NbSSe, Bi_Nb defect in a sheet, x_Bi = 25% | r²SCAN | density of states N(E) averaged over approximately EF ± 0.4 eV 0.297 states/eV per atom
carborundum (space group Pm), N_C defect (site 2 of 6), sublattice concentration 1/12 | TPSS | density of states N(E) averaged over approximately EF ± 0.4 eV 0.036 states/eV per atom
ThRhAl (space group P31m) | r²SCAN | density of states N(E) averaged over approximately EF ± 0.4 eV 0.612 states/eV per atom
A15 niobium-three-tin, Cd_Sn defect, sublattice concentration 1/8 | LDA (remark: doubtful) | density of states N(E) averaged over approximately EF ± 0.4 eV 1.129 states/eV per atom